{"compound": "Ba4C2CuLiO10", "space_group": "#121", "system": "+0.75% [100] uniaxial strain", "method": "HSE06 hybrid DFT", "lattice constant c [Å]": 15.22, "density [g/cm³]": 5.234, "mean distance to the nearest neighbour [Å]": 1.803, "shortest distance from O to its first shell of neighbours [Å]": 1.277, "longest distance from O to its first shell of neighbours [Å]": 1.843, "mean transverse strain [%]": -0.174}